Calculations on the reaction Ru(dmpd)2* → Ru(CH3C(CH)CHC(CH2)CH3)(dmpd)* + H* on Ru(10-15) precovered with 5.9 O per nm² (1.69 nm² cell, dmpd: 2,4-dimethylpentadienyl) with rev-vdW-DF2 (remark: the layer rearranges into a higher form than its reference, and a lower one may exist; the search may have missed a lower arrangement of the layer) yield a breaking C-H bond distance at the TS of 1.57 Å, an abs(ν_imag) at the TS, rigid slab of 939 cm^-1, a transition-state net Bader charge of the adsorbate of -0.41 e and a zero-point energy correction to the forward activation energy of -0.15 eV.
Calculations on the reaction Cu(P(CH3)3)(Cp)* → Cu(cyclo[CCHCHCHCH])(P(CH3)3)* + H* on Al-terminated θ-CuAl2(001) precovered with 6.6 CH3 per nm² (1.83 nm² cell) with rev-vdW-DF2 (remark: the layer rearranges into a higher form than its reference, and a lower one may exist) yield a breaking C-H bond distance at the TS of 1.71 Å, an abs(ν_imag) at the TS, rigid slab of 891 cm^-1, a transition-state net Bader charge of the adsorbate of -1.29 e and a zero-point energy correction to the forward activation energy of -0.20 eV.
Calculations on CH₃C(CH)C(CH₂)CH₃(ads) → CH₃C(CH)C(CH)CH₃(ads) + H(ads) on RuAl(110) with mixed Al/Ru termination with rev-vdW-DF2 yield a breaking C-H bond distance at the TS of 1.62 Å, an abs(ν_imag) at the TS, rigid slab of 832 cm^-1, a transition-state net Bader charge of the adsorbate of -1.15 e and a zero-point energy correction to the forward activation energy of -0.15 eV.
Calculations on CH₃CH₂OH* → CH₃CHOH* + H* on Mo(110) precovered with 2.7 CH₂CHCH₂/nm² (1.12 nm² cell) with rev-vdW-DF2 yield a breaking C-H bond distance at the TS of 1.48 Å, an abs(ν_imag) at the TS, rigid slab of 1068 cm^-1, a transition-state net Bader charge of the adsorbate of -0.39 e and a zero-point energy correction to the forward activation energy of -0.18 eV.